Relaxed structures from a DFT study of the reaction O-H* + O-PO(OMe)2* → (O)2PO(OMe)* + MeOH (later ligand exchange; following O-H* + PO(OMe)3 → O-PO(OMe)2* + MeOH; the grafted P is bonded to one O of the surface) on amorphous SiO2 with 4.1 OH per nm²

They can include metastable forms, forms that only their symmetry keeps from distorting, and reference structures, such as a clean host or a free molecule. Many lattices were held, and may come from another functional. Learned potentials proposed many of the starting structures, and made any amorphous part.

A slab (2 C, 17 H, 63 O, 1 P and 29 Si atoms), relaxed in r2SCAN+rVV10 with the first 34 atoms held:
112
Lattice="12.0481 0 0 -0.1842 12.0409 0 0 0 27.5" pbc="T T F"
H 6.495 8.504 6
H 1.397 2.37 6.221
H 5.891 4.253 6.189
H 11.44 11.547 6.235
O 0.269 11.591 6.618
O 0.771 2.226 6.933
O 8.161 3.645 7.092
H 10.633 4.226 7.212
Si 6.606 3.958 7.436
Si 6.571 8.685 7.449
Si 0.771 0.764 7.654
O 7.192 10.182 7.743
H 2.94 4.14 7.884
Si 9.444 3.98 8.027
O 5.941 2.668 8.148
O 7.549 7.546 8.092
O 5.076 8.57 8.086
O 2.237 0.405 8.21
O 6.488 5.182 8.481
O 9.145 0.083 8.704
O 11.695 0.874 8.784
O 9.067 5.368 8.81
O 3.884 10.753 8.875
O 9.703 2.679 8.951
Si 7.654 6.183 8.968
Si 7.948 10.878 9
Si 3.326 0.06 9.347
Si 10.2 1.178 9.301
Si 4.285 9.267 9.312
O 8.806 9.659 9.647
O 2.968 8.441 9.835
O 6.863 11.426 10.101
O 5.329 9.28 10.562
O 2.308 11.819 10.685
Si 3.005 4.291 9.33
O 2.971 5.885 9.483
O 4.47 1.167 9.662
Si 5.365 2.519 9.671
O 4.381 3.753 9.988
O 1.799 3.563 10.139
O 7.326 6.421 10.538
Si 2.838 7.027 10.587
O 6.528 2.63 10.812
O 10.355 1.092 10.902
Si 9.207 9.477 11.211
O 1.403 6.816 11.323
O 10.699 9.993 11.477
O 11.73 3.277 11.566
O 4.132 7.029 11.581
Si 1.298 3.307 11.661
O 9.011 7.963 11.716
Si 7.115 11.489 11.704
O 9.049 3.179 11.773
Si 10.454 2.352 11.927
Si 4.962 8.402 11.91
O 7.964 0.863 12.036
Si 7.614 2.438 12.011
Si 7.662 7.09 11.965
Si 2.02 0.287 12.143
O 8.192 10.364 12.1
O 1.962 1.922 12.226
O 0.346 11.79 12.38
O 6.409 7.999 12.49
O 1.723 4.576 12.617
O 5.874 11.306 12.724
Si 1.198 6.114 12.78
O 3.962 9.26 12.841
Si 11.434 10.575 12.795
O 7.951 6.06 13.174
O 0.26 9.311 13.317
O 2.791 11.646 13.269
O 10.725 1.81 13.411
O 11.737 6.11 13.414
O 7.143 2.768 13.523
O 1.978 7.169 13.758
O 10.359 11.198 13.852
Si 3.392 10.294 13.95
Si 1.195 8.486 14.353
Si 5.978 11.276 14.377
Si 10.329 0.665 14.493
H 8.062 10.471 14.579
H 2.705 3.104 14.697
Si 8.242 6.475 14.729
O 8.767 0.948 14.82
O 9.716 7.188 14.767
O 6.24 0.732 14.932
Si 7.404 1.853 14.874
Si 11.221 6.667 14.861
O 2.297 9.527 14.879
O 7.161 10.267 14.863
O 4.599 10.668 14.935
H 7.071 8.378 15.136
O 7.129 7.434 15.362
O 0.155 7.835 15.425
O 1.095 4.104 15.45
H 1.527 2.06 15.551
C 2.053 3.016 15.563
O 8.325 5.114 15.621
O 11.284 0.711 15.776
O 11.206 5.466 15.984
H 7.504 3.7 16.065
H 9.159 4.959 16.082
O 7.277 2.759 16.181
H 11.256 1.546 16.3
H 2.632 3.123 16.483
P 0 4.272 16.568
O 11.209 3.114 16.876
H 2.261 5.909 16.982
C 1.57 5.961 17.826
H 0.961 6.863 17.756
O 0.713 4.797 17.857
H 2.123 5.95 18.761

A slab (2 C, 17 H, 63 O, 1 P and 29 Si atoms), relaxed in r2SCAN+rVV10 with the first 34 atoms held:
112
Lattice="12.0481 0 0 -0.1842 12.0409 0 0 0 27.5" pbc="T T F"
H 6.495 8.504 6
H 1.397 2.37 6.221
H 5.891 4.253 6.189
H 11.44 11.547 6.235
O 0.269 11.591 6.618
O 0.771 2.226 6.933
O 8.161 3.645 7.092
H 10.633 4.226 7.212
Si 6.606 3.958 7.436
Si 6.571 8.685 7.449
Si 0.771 0.764 7.654
O 7.192 10.182 7.743
H 2.94 4.14 7.884
Si 9.444 3.98 8.027
O 5.941 2.668 8.148
O 7.549 7.546 8.092
O 5.076 8.57 8.086
O 2.237 0.405 8.21
O 6.488 5.182 8.481
O 9.145 0.083 8.704
O 11.695 0.874 8.784
O 9.067 5.368 8.81
O 3.884 10.753 8.875
O 9.703 2.679 8.951
Si 7.654 6.183 8.968
Si 7.948 10.878 9
Si 3.326 0.06 9.347
Si 10.2 1.178 9.301
Si 4.285 9.267 9.312
O 8.806 9.659 9.647
O 2.968 8.441 9.835
O 6.863 11.426 10.101
O 5.329 9.28 10.562
O 2.308 11.819 10.685
Si 3.006 4.287 9.329
O 2.975 5.882 9.477
O 4.47 1.166 9.662
Si 5.365 2.519 9.67
O 4.381 3.752 9.989
O 1.8 3.554 10.133
O 7.322 6.419 10.537
Si 2.84 7.024 10.58
O 6.529 2.629 10.809
O 10.353 1.093 10.903
Si 9.203 9.476 11.214
O 1.399 6.813 11.303
O 10.692 9.991 11.499
O 11.729 3.277 11.559
O 4.132 7.026 11.576
Si 1.297 3.302 11.654
O 9.005 7.961 11.715
Si 7.111 11.49 11.704
O 9.046 3.18 11.774
Si 10.452 2.355 11.925
Si 4.959 8.4 11.908
O 7.959 0.864 12.039
Si 7.61 2.438 12.01
Si 7.656 7.088 11.963
Si 2.015 0.278 12.144
O 8.185 10.363 12.101
O 1.953 1.915 12.225
O 0.344 11.775 12.387
O 6.405 7.998 12.49
O 1.727 4.575 12.601
O 5.866 11.31 12.722
Si 1.197 6.112 12.76
O 3.958 9.256 12.84
Si 11.424 10.571 12.819
O 7.945 6.058 13.172
O 2.785 11.637 13.272
O 10.722 1.821 13.413
O 11.732 6.108 13.38
O 0.227 9.303 13.366
O 7.13 2.774 13.518
O 1.974 7.168 13.737
O 10.355 11.216 13.873
Si 3.384 10.283 13.953
Si 1.188 8.463 14.37
Si 5.968 11.279 14.374
Si 10.318 0.686 14.502
H 2.701 3.038 14.64
H 8.055 10.477 14.564
Si 8.238 6.475 14.727
O 8.754 0.967 14.821
Si 11.218 6.633 14.839
O 9.719 7.173 14.76
O 6.226 0.736 14.93
Si 7.385 1.862 14.871
O 2.293 9.512 14.881
O 7.157 10.277 14.862
O 4.593 10.664 14.935
H 7.067 8.383 15.127
O 1.102 4.045 15.399
O 7.133 7.442 15.361
O 0.165 7.771 15.437
C 2.113 3.012 15.554
O 8.31 5.123 15.633
H 1.628 2.041 15.668
O 11.259 0.756 15.795
O 11.163 5.367 15.894
H 9.179 4.928 16.008
H 7.482 3.711 16.064
O 7.256 2.768 16.178
H 11.245 1.586 16.323
H 2.743 3.24 16.415
P 0.058 4.282 16.537
O 11.326 3.134 17.015
O 0.894 5.008 17.647
H 11.577 5.909 18.944
C 0.334 5.171 18.97
H -0.041 4.214 19.336
H 1.146 5.531 19.597

A slab (2 C, 17 H, 63 O, 1 P and 29 Si atoms), relaxed in r2SCAN+rVV10 with the first 34 atoms held:
112
Lattice="12.0481 0 0 -0.1842 12.0409 0 0 0 27.5" pbc="T T F"
H 6.495 8.504 6
H 1.397 2.37 6.221
H 5.891 4.253 6.189
H 11.44 11.547 6.235
O 0.269 11.591 6.618
O 0.771 2.226 6.933
O 8.161 3.645 7.092
H 10.633 4.226 7.212
Si 6.606 3.958 7.436
Si 6.571 8.685 7.449
Si 0.771 0.764 7.654
O 7.192 10.182 7.743
H 2.94 4.14 7.884
Si 9.444 3.98 8.027
O 5.941 2.668 8.148
O 7.549 7.546 8.092
O 5.076 8.57 8.086
O 2.237 0.405 8.21
O 6.488 5.182 8.481
O 9.145 0.083 8.704
O 11.695 0.874 8.784
O 9.067 5.368 8.81
O 3.884 10.753 8.875
O 9.703 2.679 8.951
Si 7.654 6.183 8.968
Si 7.948 10.878 9
Si 3.326 0.06 9.347
Si 10.2 1.178 9.301
Si 4.285 9.267 9.312
O 8.806 9.659 9.647
O 2.968 8.441 9.835
O 6.863 11.426 10.101
O 5.329 9.28 10.562
O 2.308 11.819 10.685
Si 3.005 4.287 9.328
O 2.966 5.881 9.485
O 4.47 1.168 9.663
Si 5.364 2.521 9.67
O 4.382 3.756 9.988
O 1.804 3.54 10.125
O 7.332 6.407 10.544
Si 2.831 7.026 10.584
O 6.528 2.642 10.809
O 10.361 1.092 10.901
Si 9.196 9.477 11.217
O 1.39 6.819 11.308
O 10.69 9.981 11.495
O 11.738 3.276 11.558
O 4.121 7.032 11.583
O 9.06 3.192 11.747
Si 1.305 3.298 11.65
O 9.002 7.962 11.722
Si 7.113 11.5 11.706
Si 10.459 2.357 11.917
Si 4.954 8.403 11.909
O 7.976 0.875 12.01
Si 7.628 2.448 11.991
Si 7.654 7.088 11.968
Si 2.009 0.277 12.141
O 8.176 10.365 12.101
O 1.956 1.912 12.228
O 0.337 11.774 12.363
O 6.402 8.001 12.478
O 1.737 4.575 12.586
O 5.866 11.366 12.732
Si 1.191 6.104 12.76
Si 11.44 10.555 12.806
O 3.975 9.266 12.855
O 7.924 6.088 13.212
O 0.256 9.294 13.344
O 2.762 11.628 13.275
O 10.71 1.824 13.41
O 11.726 6.088 13.379
O 7.184 2.781 13.512
O 1.974 7.149 13.743
O 10.391 11.195 13.876
Si 3.373 10.282 13.962
Si 1.183 8.444 14.372
Si 5.939 11.358 14.385
Si 10.342 0.666 14.486
H 2.87 3.114 14.624
Si 8.158 6.597 14.75
O 8.751 0.86 14.761
O 9.711 7.07 14.827
H 8.041 10.76 14.793
Si 7.453 1.859 14.852
Si 11.222 6.566 14.862
O 2.296 9.489 14.889
O 7.152 10.395 14.896
O 4.574 10.716 14.936
O 6.216 0.816 14.952
H 7.189 8.683 15.059
O 7.171 7.732 15.287
O 1.255 4.083 15.397
O 0.143 7.756 15.423
C 2.267 3.053 15.527
H 1.787 2.075 15.601
O 11.261 0.76 15.787
O 7.892 5.354 15.782
O 11.253 5.298 15.894
H 7.749 3.716 15.996
O 7.516 2.778 16.153
H 11.322 1.607 16.292
H 2.883 3.248 16.406
P 0.199 4.275 16.537
H 7.351 5.645 16.524
O 11.572 3.074 17.04
O 1.006 5.061 17.634
H 11.634 5.99 18.844
C 0.407 5.275 18.93
H 0.045 4.33 19.336
H 1.191 5.689 19.561

A slab (2 C, 17 H, 63 O, 1 P and 29 Si atoms), relaxed in r2SCAN+rVV10 with the first 34 atoms held:
112
Lattice="12.0481 0 0 -0.1842 12.0409 0 0 0 27.5" pbc="T T F"
H 6.495 8.504 6
H 1.397 2.37 6.221
H 5.891 4.253 6.189
H 11.44 11.547 6.236
O 0.269 11.59 6.618
O 0.771 2.226 6.933
O 8.161 3.645 7.092
H 10.634 4.226 7.212
Si 6.606 3.958 7.436
Si 6.571 8.685 7.449
Si 0.771 0.764 7.654
O 7.192 10.182 7.744
H 2.94 4.14 7.884
Si 9.444 3.98 8.027
O 5.941 2.668 8.148
O 7.549 7.546 8.092
O 5.076 8.57 8.086
O 2.237 0.405 8.21
O 6.488 5.182 8.481
O 9.145 0.083 8.704
O 11.695 0.874 8.784
O 9.067 5.368 8.81
O 3.884 10.753 8.875
O 9.703 2.679 8.951
Si 7.654 6.183 8.968
Si 7.948 10.878 9
Si 3.326 0.06 9.346
Si 10.2 1.178 9.301
Si 4.285 9.267 9.312
O 8.806 9.659 9.647
O 2.968 8.441 9.835
O 6.863 11.426 10.101
O 5.329 9.28 10.562
O 2.308 11.819 10.685
Si 3.007 4.286 9.329
O 2.976 5.881 9.476
O 4.47 1.166 9.662
Si 5.365 2.518 9.671
O 4.381 3.751 9.99
O 1.801 3.552 10.132
O 7.322 6.419 10.537
Si 2.841 7.023 10.578
O 6.528 2.628 10.812
O 10.352 1.091 10.903
Si 9.202 9.475 11.214
O 1.399 6.812 11.299
O 10.692 9.989 11.499
O 11.729 3.275 11.558
O 4.132 7.025 11.576
Si 1.297 3.301 11.654
O 9.004 7.96 11.715
Si 7.11 11.488 11.704
O 9.045 3.179 11.771
Si 10.451 2.355 11.924
Si 4.958 8.4 11.908
O 7.959 0.862 12.043
Si 7.611 2.437 12.012
Si 7.656 7.088 11.963
Si 2.014 0.277 12.144
O 8.185 10.362 12.101
O 1.952 1.914 12.227
O 0.343 11.774 12.386
O 6.404 7.997 12.491
O 1.726 4.575 12.599
O 5.865 11.308 12.721
Si 1.197 6.112 12.756
O 3.958 9.254 12.842
Si 11.423 10.57 12.819
O 7.944 6.056 13.172
O 2.781 11.633 13.272
O 10.72 1.822 13.413
O 11.729 6.11 13.37
O 0.226 9.304 13.369
O 7.137 2.773 13.522
O 1.972 7.166 13.734
O 10.352 11.216 13.871
Si 3.382 10.28 13.954
Si 1.187 8.46 14.371
Si 5.967 11.276 14.373
Si 10.323 0.685 14.503
H 8.053 10.471 14.564
H 2.751 3.079 14.656
Si 8.235 6.473 14.727
O 8.762 0.969 14.831
Si 11.217 6.627 14.832
O 9.718 7.168 14.76
O 6.232 0.732 14.929
Si 7.39 1.86 14.874
O 2.292 9.508 14.884
O 7.155 10.272 14.86
O 4.591 10.665 14.935
H 7.063 8.381 15.122
O 1.124 4.054 15.396
O 7.131 7.44 15.36
O 0.164 7.763 15.436
C 2.156 3.044 15.565
O 8.306 5.123 15.637
H 1.69 2.063 15.678
O 11.276 0.749 15.787
O 11.164 5.351 15.876
H 9.182 4.912 15.986
H 7.476 3.709 16.069
O 7.253 2.765 16.182
H 11.271 1.577 16.318
H 2.772 3.288 16.431
P 0.074 4.283 16.529
O 11.358 3.127 17.013
O 0.895 5.031 17.636
C 0.314 5.23 18.944
H 11.544 5.951 18.88
H -0.049 4.28 19.338
H 1.109 5.627 19.569

A slab (2 C, 17 H, 63 O, 1 P and 29 Si atoms), relaxed in r2SCAN+rVV10 with the first 34 atoms held:
112
Lattice="12.0481 0 0 -0.1842 12.0409 0 0 0 27.5" pbc="T T F"
H 6.495 8.504 6
H 1.397 2.37 6.221
H 5.891 4.253 6.189
H 11.44 11.547 6.236
O 0.269 11.59 6.618
O 0.771 2.226 6.933
O 8.161 3.645 7.092
H 10.634 4.226 7.212
Si 6.606 3.958 7.436
Si 6.571 8.685 7.449
Si 0.771 0.764 7.654
O 7.192 10.182 7.744
H 2.94 4.14 7.884
Si 9.444 3.98 8.027
O 5.941 2.668 8.148
O 7.549 7.546 8.092
O 5.076 8.57 8.086
O 2.237 0.405 8.21
O 6.488 5.182 8.481
O 9.145 0.083 8.704
O 11.695 0.874 8.784
O 9.067 5.368 8.81
O 3.884 10.753 8.875
O 9.703 2.679 8.951
Si 7.654 6.183 8.968
Si 7.948 10.878 9
Si 3.326 0.06 9.346
Si 10.2 1.178 9.301
Si 4.285 9.267 9.312
O 8.806 9.659 9.647
O 2.968 8.441 9.835
O 6.863 11.426 10.101
O 5.329 9.28 10.562
O 2.308 11.819 10.685
Si 3.004 4.295 9.337
O 2.97 5.889 9.494
O 4.473 1.168 9.665
Si 5.366 2.522 9.676
O 4.385 3.758 9.987
O 1.807 3.576 10.164
O 7.318 6.425 10.533
Si 2.837 7.03 10.6
O 6.519 2.637 10.838
O 10.354 1.085 10.897
Si 9.214 9.469 11.206
O 1.409 6.812 11.35
O 10.718 9.964 11.444
O 11.736 3.27 11.575
O 4.133 7.037 11.591
Si 1.305 3.307 11.686
O 9.013 7.958 11.709
Si 7.125 11.487 11.703
O 9.059 3.18 11.764
Si 10.461 2.345 11.919
Si 4.967 8.408 11.915
O 7.973 0.863 12.029
Si 7.63 2.437 12.012
Si 7.661 7.09 11.959
Si 2.021 0.287 12.142
O 8.208 10.369 12.098
O 1.965 1.916 12.23
O 0.345 11.783 12.356
O 6.418 8.013 12.485
O 1.711 4.568 12.657
O 5.888 11.329 12.738
Si 1.193 6.106 12.807
Si 11.479 10.527 12.751
O 3.984 9.269 12.861
O 7.94 6.053 13.156
O 0.342 9.28 13.238
O 2.783 11.64 13.268
O 10.71 1.762 13.387
O 11.735 6.105 13.447
O 7.223 2.735 13.564
O 1.987 7.14 13.798
O 10.407 11.109 13.835
Si 3.389 10.299 13.959
Si 10.41 0.582 14.45
Si 1.207 8.477 14.35
Si 5.977 11.284 14.388
H 8.045 10.445 14.572
Si 8.219 6.468 14.721
O 8.833 0.794 14.806
O 9.688 7.197 14.757
Si 7.53 1.76 14.851
Si 11.194 6.684 14.881
O 2.304 9.522 14.889
O 7.146 10.261 14.874
O 4.587 10.71 14.947
O 6.288 0.74 14.97
H 7.058 8.391 15.106
O 7.105 7.448 15.335
O 0.119 7.888 15.402
O 8.379 5.162 15.632
O 11.373 0.688 15.721
H 7.762 4.415 15.66
O 0.083 3.202 15.78
H 11.746 1.591 15.859
O 11.271 5.564 16.062
O 7.611 2.705 16.173
H 8.48 2.745 16.598
P 11.597 4.193 16.718
H 2.347 4.353 17.027
H 1.718 6.03 17.116
O 10.283 3.707 17.429
C 1.797 5.072 17.636
O 0.479 4.56 17.932
H 9.46 5.547 17.986
C 9.644 4.562 18.413
H 2.291 5.213 18.594
H 8.695 4.088 18.655
H 10.276 4.624 19.299

A slab (2 C, 17 H, 63 O, 1 P and 29 Si atoms), relaxed in r2SCAN+rVV10 with the first 34 atoms held:
112
Lattice="12.0481 0 0 -0.1842 12.0409 0 0 0 27.5" pbc="T T F"
H 6.495 8.504 6
H 1.397 2.37 6.221
H 5.891 4.253 6.189
H 11.44 11.547 6.236
O 0.269 11.59 6.618
O 0.771 2.226 6.933
O 8.161 3.645 7.092
H 10.634 4.226 7.212
Si 6.606 3.958 7.436
Si 6.571 8.685 7.449
Si 0.771 0.764 7.654
O 7.192 10.182 7.744
H 2.94 4.14 7.884
Si 9.444 3.98 8.027
O 5.941 2.668 8.148
O 7.549 7.546 8.092
O 5.076 8.57 8.086
O 2.237 0.405 8.21
O 6.488 5.182 8.481
O 9.145 0.083 8.704
O 11.695 0.874 8.784
O 9.067 5.368 8.81
O 3.884 10.753 8.875
O 9.703 2.679 8.951
Si 7.654 6.183 8.968
Si 7.948 10.878 9
Si 3.326 0.06 9.346
Si 10.2 1.178 9.301
Si 4.285 9.267 9.312
O 8.806 9.659 9.647
O 2.968 8.441 9.835
O 6.863 11.426 10.101
O 5.329 9.28 10.562
O 2.308 11.819 10.685
Si 3.012 4.297 9.329
O 3.021 5.895 9.45
O 4.473 1.162 9.659
Si 5.362 2.516 9.667
O 4.378 3.746 9.99
O 1.799 3.613 10.163
O 7.318 6.416 10.537
Si 2.859 7.018 10.566
O 6.528 2.627 10.8
O 10.341 1.089 10.903
Si 9.202 9.481 11.216
O 1.414 6.789 11.269
O 10.682 10.012 11.513
O 11.723 3.269 11.552
O 4.14 7.024 11.575
Si 1.29 3.317 11.676
O 9.004 7.961 11.708
Si 7.105 11.485 11.706
O 9.037 3.183 11.761
Si 10.444 2.356 11.92
Si 4.96 8.401 11.911
O 7.945 0.862 12.048
Si 7.606 2.438 11.998
Si 7.657 7.089 11.957
Si 2.015 0.291 12.143
O 8.18 10.36 12.106
O 1.96 1.927 12.215
O 0.336 11.804 12.381
O 6.406 7.989 12.501
O 1.668 4.583 12.657
Si 1.176 6.137 12.739
O 5.864 11.289 12.723
O 3.959 9.252 12.845
Si 11.418 10.605 12.828
O 7.956 6.046 13.163
O 11.696 6.198 13.315
O 2.779 11.632 13.263
O 10.691 1.833 13.411
O 0.227 9.337 13.364
O 7.119 2.786 13.504
O 1.958 7.189 13.714
O 10.362 11.247 13.899
Si 3.377 10.285 13.952
Si 1.181 8.483 14.361
Si 5.961 11.253 14.376
Si 10.293 0.718 14.518
H 8.034 10.413 14.564
Si 8.301 6.471 14.693
O 9.696 7.311 14.682
O 8.721 0.981 14.828
Si 7.348 1.854 14.842
Si 11.184 6.703 14.781
O 6.208 0.719 14.914
O 2.291 9.515 14.885
O 7.136 10.244 14.879
O 4.584 10.653 14.939
H 7.002 8.202 15.289
O 0.154 7.79 15.421
O 8.636 5.079 15.531
O 7.136 7.254 15.455
O 11.198 0.833 15.836
O 11.113 5.392 15.761
H 7.384 3.713 16.01
O 7.124 2.792 16.135
H 11.015 1.657 16.324
P 9.881 4.685 16.442
O 10.079 3.245 16.573
O 9.578 5.486 17.744
H 7.654 2.811 18.085
H 6.808 5.034 18.146
H 5.657 3.774 18.665
O 7.676 3.288 18.926
C 6.624 4.241 18.886
H 11.28 5.354 18.947
C 10.216 5.112 18.993
H 10.045 4.053 19.179
H 9.728 5.71 19.759
H 6.568 4.706 19.872

A slab (1 C, 13 H, 62 O, 1 P and 29 Si atoms), relaxed in r2SCAN+rVV10 with the first 34 atoms held:
106
Lattice="12.0481 0 0 -0.1842 12.0409 0 0 0 27.5" pbc="T T F"
H 6.495 8.504 6
H 1.397 2.37 6.221
H 5.891 4.253 6.189
H 11.44 11.547 6.236
O 0.269 11.59 6.618
O 0.771 2.226 6.933
O 8.161 3.645 7.092
H 10.634 4.226 7.212
Si 6.606 3.958 7.436
Si 6.571 8.685 7.449
Si 0.771 0.764 7.654
O 7.192 10.182 7.744
H 2.94 4.14 7.884
Si 9.444 3.98 8.027
O 5.941 2.668 8.148
O 7.549 7.546 8.092
O 5.076 8.57 8.086
O 2.237 0.405 8.21
O 6.488 5.182 8.481
O 9.145 0.083 8.704
O 11.695 0.874 8.784
O 9.067 5.368 8.81
O 3.884 10.753 8.875
O 9.703 2.679 8.951
Si 7.654 6.183 8.968
Si 7.948 10.878 9
Si 3.326 0.06 9.346
Si 10.2 1.178 9.301
Si 4.285 9.267 9.312
O 8.806 9.659 9.647
O 2.968 8.441 9.835
O 6.863 11.426 10.101
O 5.329 9.28 10.562
O 2.308 11.819 10.685
Si 3.003 4.293 9.33
O 2.995 5.89 9.458
O 4.473 1.165 9.661
Si 5.364 2.521 9.674
O 4.375 3.75 9.987
O 1.794 3.592 10.156
O 7.306 6.425 10.531
Si 2.853 7.019 10.572
O 6.516 2.644 10.826
O 10.338 1.088 10.903
Si 9.207 9.484 11.214
O 1.415 6.795 11.294
O 10.695 9.993 11.506
O 11.72 3.266 11.564
O 4.143 7.022 11.57
Si 1.289 3.305 11.673
O 8.997 7.966 11.704
Si 7.105 11.484 11.706
O 9.034 3.177 11.784
Si 10.44 2.349 11.926
Si 7.647 7.1 11.947
Si 4.954 8.404 11.91
O 7.928 0.867 12.044
Si 7.595 2.443 12.03
Si 2.019 0.284 12.144
O 8.199 10.376 12.105
O 1.955 1.917 12.218
O 0.346 11.781 12.374
O 6.402 8.001 12.502
O 1.688 4.568 12.648
O 5.864 11.265 12.719
Si 1.194 6.118 12.755
O 3.942 9.247 12.838
Si 11.446 10.569 12.818
O 7.943 6.048 13.14
O 11.718 6.152 13.349
O 0.258 9.296 13.338
O 2.781 11.63 13.268
O 10.704 1.807 13.412
O 7.141 2.772 13.553
O 1.977 7.16 13.739
O 10.415 11.204 13.914
Si 3.373 10.278 13.953
Si 1.196 8.461 14.366
Si 5.953 11.255 14.373
Si 10.308 0.674 14.5
H 8.034 10.463 14.632
Si 8.3 6.467 14.665
O 9.707 7.298 14.658
O 8.725 0.876 14.766
Si 11.19 6.69 14.794
O 6.184 0.728 14.885
Si 7.384 1.808 14.871
O 2.29 9.508 14.891
O 7.129 10.251 14.892
O 4.582 10.641 14.937
H 7.03 8.217 15.27
O 7.16 7.27 15.448
O 0.157 7.784 15.426
O 8.639 5.071 15.471
O 11.175 0.837 15.844
O 11.103 5.396 15.816
O 7.343 2.627 16.246
H 10.982 1.652 16.335
P 9.828 4.758 16.454
H 8.235 2.801 16.606
O 9.936 3.314 16.71
O 9.597 5.653 17.719
H 7.567 5.192 17.975
C 8.47 5.333 18.574
H 8.693 4.43 19.145
H 8.346 6.185 19.238

A slab (1 C, 13 H, 62 O, 1 P and 29 Si atoms), relaxed in r2SCAN+rVV10 with the first 34 atoms held:
106
Lattice="12.0481 0 0 -0.1842 12.0409 0 0 0 27.5" pbc="T T F"
H 6.495 8.504 6
H 1.397 2.37 6.221
H 5.891 4.253 6.189
H 11.44 11.547 6.236
O 0.269 11.59 6.618
O 0.771 2.226 6.933
O 8.161 3.645 7.092
H 10.634 4.226 7.212
Si 6.606 3.958 7.436
Si 6.571 8.685 7.449
Si 0.771 0.764 7.654
O 7.192 10.182 7.744
H 2.94 4.14 7.884
Si 9.444 3.98 8.027
O 5.941 2.668 8.148
O 7.549 7.546 8.092
O 5.076 8.57 8.086
O 2.237 0.405 8.21
O 6.488 5.182 8.481
O 9.145 0.083 8.704
O 11.695 0.874 8.784
O 9.067 5.368 8.81
O 3.884 10.753 8.875
O 9.703 2.679 8.951
Si 7.654 6.183 8.968
Si 7.948 10.878 9
Si 3.326 0.06 9.346
Si 10.2 1.178 9.301
Si 4.285 9.267 9.312
O 8.806 9.659 9.647
O 2.968 8.441 9.835
O 6.863 11.426 10.101
O 5.329 9.28 10.562
O 2.308 11.819 10.685
Si 3.004 4.294 9.329
O 2.995 5.891 9.457
O 4.472 1.165 9.66
Si 5.363 2.521 9.673
O 4.375 3.75 9.987
O 1.794 3.596 10.157
O 7.316 6.413 10.538
Si 2.852 7.02 10.572
O 6.518 2.644 10.821
O 10.339 1.088 10.903
Si 9.205 9.483 11.215
O 1.414 6.796 11.293
O 10.692 9.994 11.508
O 11.721 3.268 11.562
O 4.141 7.023 11.571
Si 1.29 3.308 11.674
O 8.997 7.965 11.704
Si 7.106 11.487 11.704
O 9.036 3.181 11.773
Si 10.441 2.352 11.923
Si 4.955 8.403 11.909
O 7.93 0.87 12.042
Si 7.598 2.447 12.023
Si 7.65 7.095 11.955
Si 2.018 0.287 12.143
O 8.196 10.376 12.104
O 1.957 1.92 12.217
O 0.344 11.786 12.374
O 6.402 7.999 12.496
O 1.686 4.571 12.65
O 5.86 11.272 12.712
Si 1.193 6.121 12.756
O 3.945 9.248 12.839
Si 11.442 10.575 12.819
O 7.946 6.069 13.178
O 0.258 9.305 13.339
O 2.782 11.632 13.266
O 10.7 1.812 13.409
O 11.717 6.157 13.351
O 7.148 2.785 13.543
O 1.976 7.166 13.737
O 10.409 11.21 13.913
Si 3.377 10.283 13.951
Si 1.2 8.47 14.364
Si 5.949 11.275 14.365
Si 10.302 0.683 14.5
O 9.717 7.355 14.639
H 8.041 10.517 14.633
Si 8.291 6.558 14.688
O 8.717 0.882 14.765
Si 11.184 6.714 14.786
O 6.176 0.749 14.87
Si 7.381 1.825 14.865
O 2.295 9.514 14.891
O 7.138 10.283 14.884
O 4.587 10.648 14.934
H 7.052 8.377 15.188
O 7.165 7.434 15.409
O 0.161 7.797 15.427
O 8.586 5.235 15.62
O 11.172 0.838 15.842
O 11.065 5.454 15.836
O 7.32 2.65 16.231
H 10.985 1.66 16.325
P 9.811 4.77 16.49
H 8.202 2.836 16.603
O 9.925 3.311 16.578
H 8.56 7.157 17.629
H 10.347 7.352 17.709
O 9.642 5.392 17.911
C 9.481 6.814 18.105
H 9.42 6.962 19.181
